Within r2SCAN+rVV10, a bismuth dopant on a niobium site (site 1 of 2) in ZrNb₂MoS₈ (P3m1) (1 in every 6 substituted) (remark: doubtful: it includes the strain energy of another functional's geometry) is found to have a substitution energy E_sub of 4.49 eV. HfIrCoAl (I4̄m2) was studied in SevenNet-0 (machine-learned potential), where its Hill shear modulus equals 9.49 GPa, its aggregate Young's modulus Y (VRH) equals 28.00 GPa, its C11 equals 201.3 GPa, its C12 equals 182.6 GPa, its C44 equals 9.59 GPa and its Poisson's ratio (Voigt–Reuss–Hill average) equals 0.475. A tin dopant on a tantalum site in copper(II) tantalate (CuTa₂O₆) (Immm) (1 in every 8 substituted) was studied in r2SCAN+D3(BJ)-ATM, where its net spin magnetisation per cell equals 3 μ_B and its max. atomic spin moment m_s equals 0.668 μ_B. ordered ZrSi₀.₅Ge₀.₅O₄ (I4̄m2) was studied in MACE-MPA-0+D3(BJ) (machine-learned potential), where its mean atomic volume equals 11.6 Å^3/atom. RbMgCrF₆ (P312) was studied in hybrid DFT (HSE06), where its computed widest gap in the density of states around E_F equals 5.952 eV, its computed ε(lowest unoccupied) − ε(highest occupied) equals 5.952 eV and its max. atomic spin moment m_s equals 2.586 μ_B. A germanium dopant on a tin site in ScPt₉Sn₂ (P4/mmm) (1 in every 4 substituted) was studied in DFT-PBEsol, where its substitution energy E_sub equals 0.57 eV. Within PBE0-1/3, Cd₉SnSe₈ (Cm) (dopants on nearby sites) is found to have a computed widest gap in the density of states around E_F of 1.453 eV and a computed ε(lowest unoccupied) − ε(highest occupied) of 1.453 eV. A neutral tungsten vacancy (site 1 of 2) in TaWMoP₃ (Pmm2) (48-atom supercell) was studied in DFT (r2SCAN), where its DOS near E_F (about ±0.4 eV) equals 0.332 states/eV per atom. a NiCu₅(010) slab (Amm2) (thickness t = 5.0 Å) was studied in DFT-PBEsol, where its WF equals 4.48 eV. A rubidium dopant on a radium site in RaAs₃ (C2/m) (1 in every 8 substituted) was studied in r2SCAN+SOC, where its DOS near E_F (about ±0.4 eV) equals 0.123 states/eV per atom. Within hybrid DFT (HSE06), Ta substituting for Ti (next to 6 Ge, 4 Si, 2 Ti and 2 W) in Ti3WGe4Si4 (P2) (1 in 6) is found to have a DOS near E_F (about ±0.4 eV) of 0.311 states/eV per atom. Within DFT-PBEsol, Ag2GeS2Se (Cmc21) is found to have a Hill shear modulus of 15.99 GPa, an aggregate Young's modulus Y (VRH) of 44.14 GPa, a Poisson's ratio (Voigt–Reuss–Hill average) of 0.380, an isotropic aggregate V_P of 3.966 km/s and a transverse elastic wave velocity in the polycrystal of 1.745 km/s. Within HSE06+D3, a nanosheet of CaO₄Cl₂ (Ccce) (1 layer thick) is found to have a computed band gap of 4.90 eV. A cesium dopant on a potassium site (site 1 of 2) in dipotassium diselenide (KSe) (P6̄2m) (1 in every 18 substituted) was studied in DFT (r2SCAN), where its a-axis lattice constant equals 8.996 Å, its lattice parameter c equals 6.056 Å, its mean dopant-site bond length (CN = 6) equals 3.491 Å and its ΔV_atom/V_atom equals 1.726 %. Within DFT (r2SCAN), a LaNi₂In(112̄0) slab (R3̄m) (thickness t = 8.8 Å) is found to have a surface formation energy of 1.20 J m-2. Within DFT (r2SCAN), Ba₃Zn₄Ge₂ (C2/m) is found to have a DOS near E_F (about ±0.4 eV) of 0.536 states/eV per atom.